[DFT-PBE] Ga3AlO6 (R3): E_form = -2.10 eV/atom
[DFT-PBEsol] Si2CGe (R3m, rhombohedral): average volume per atom = 14.9 Å³/atom
[DFT-PBE] (100) B27 titanium monosilicide surface, thickness t = 6.5 Å: average nearest-neighbor distance = 2.451 angstrom, film thickness (nucleus to nucleus) = 4.856 angstrom, shortest interatomic contact = 2.385 angstrom
[r2SCAN0+D4] alpha-quartz SiO2 (P3221), (0001) surface, 9.1 Å film: E_vac − E_VBM = 10.27 eV; vs experiment: SiO2 (amorphous): ionisation energy = 9.4 eV
[DFT-PBEsol] (11-20) AuGaTe2 surface (R3m, rhombohedral), thickness t = 9.1 Å: conduction band minimum below the vacuum level = 4.40 eV
[PET-OMat-S (machine-learned potential)] ordered Cd0.5Zn0.5S (P3m1, trigonal), neutral missing zinc atom (v_{Zn}), 36-atom host supercell, chemical potentials taken from the elemental phases: ΔE_f = 3.77 eV
[DFT-r2SCAN] ZrTaNb4N6 (Cm, monoclinic): D_calc = 9.094 g/cc, average nearest-neighbor distance = 2.227 angstrom, lattice parameter a = 5.962 angstrom, length of lattice vector b = 5.769 angstrom, cell length c = 7.870 angstrom, angle β between the conventional lattice vectors a and c = 100.9 degrees
[r2SCAN+D3(BJ)] GaAlNAs (R3m): calculated energy gap = 0.00 eV
[r2SCAN+D3(BJ)] HfSSe (C2/m): average volume per atom = 23.8 Å³/atom
[DFT-PBEsol] (110) HfTi2N2O surface (I4mm, tetragonal), thickness t = 4.3 Å: vacuum work function = 2.65 eV
[DFT-PBEsol] HfTa2C3 (I4/mmm, tetragonal): E_form = -0.81 eV/atom
[DFT-PBEsol] (100) rutile-type zirconia surface, thickness t = 9.7 Å: average nearest-neighbor distance = 1.999 angstrom, film thickness (nucleus to nucleus) = 9.209 angstrom, shortest interatomic contact = 1.976 angstrom
[DFT-PBEsol] titanium orthosilicate (TiSiO4) (I41md, tetragonal): average volume per atom = 9.1 Å³/atom
[r2SCAN+D3(BJ)] GeCrTe3 (R-3): E_form = -0.32 eV/atom
[DFT-r2SCAN] bcc iron, substitutional zinc atom (Zn_{Fe}), x_Zn = 6.25%: mean density of states in a window of roughly ±0.4 eV centred on E_F = 0.691 states/eV per atom, spin polarisation near the Fermi level = -56.31 %, cell spin magnetic moment = 39.19 Bohr magnetons, largest single-site spin moment (m_max) = 2.735 Bohr magnetons
[DFT-HSE06] CsKO (F-43m, cubic), neutral potassium on the cesium site (K_{Cs}), periodic cell with 48 atoms: calculated maximum gap around the Fermi energy = 3.185 eV, calculated electronic gap between occupied and empty levels = 3.185 eV